The ligand transfer F* + HBr → Br* + HF, which hands Br to a top Al atom (originally bonded to 4 F and 2 O) on AlOF in amorphous form (surface unit cell of 1.39 nm²) was studied in ωB97M-V//r²SCAN+rVV10 (remark: not checked against measurements; one site of one small amorphous model; the starting site has a lower form), where its initial-state adsorption energy E_ads (negative values indicate binding) equals -0.54 eV, its net reaction energy including product desorption, relative to the separated reactants equals 0.30 eV, its ΔE_rxn (separated reactants → adsorbed products, before desorption) equals 0.16 eV and its reaction energy of the product desorption step equals 0.13 eV.
A surface Cu atom (bonded to 2 O; 0.7 Å below the adsorbate-free surface's top heavy atom) beside reacted SiHMe3 (split into C3H9Si (on O) and OH (with O from the slab, with no bond to the surface)) on clean Cu2O(111) (surface concentration Γ = 0.81 nm⁻²) was studied in r²SCAN on r²SCAN+rVV10 geometries (remark: another termination may be more stable; the surface is metastable, as it has a lower form; includes a rearrangement of the slab; other products may be lower), where its ground-state Bader charge of Cu equals 0.57 e and its Cu Bader charge (core-hole state, incl. hole charge) equals 1.13 e.
interstitial H near the interface of SiO2 on the polar faces of Al0.25Ga0.75N (3.4 Å into the Al0.25Ga0.75N from interface 1, the metal face, (0001), of Al0.25Ga0.75N against SiO2, bonded to 1 N at charge +1, bonded to 2 Al + 1 Ga at charge -1) was studied in TASK (remark: one site in one model; the H stays a proton, with its electrons on the stack's own atoms; its depth differs with its charge; the same calculation in HSE06 missed its lab check), where its U_eff = E(q+1) + E(q−1) − 2E(q) at q = 0 equals -1.76 eV.
The reaction O-Si(OEt)3* + H2O2 → O-Si(OEt)2(OOH)* + EtOH (co-reactant's ligand exchange; following O-H* + Si(OEt)4 → O-Si(OEt)3* + EtOH; the grafted Si is bonded to one O of the surface) on α-cristobalite SiO2(101) surface with 4.9 single silanol groups/nm² (1.63 nm² surface cell) was studied in transition-state theory on HSE06-D3(BJ)//r²SCAN+rVV10 with a ωB97M-V cluster correction (remark: r2SCAN+rVV10 missed its lab check on barriers; a lower path may exist; this method's largest rise lies between other states), where its log10 surface reaction rate constant (s⁻¹, from the adsorbed state, 300 °C) equals 2.0 and its log10 surface reaction rate constant (s⁻¹, from the adsorbed state, 400 °C) equals 3.5.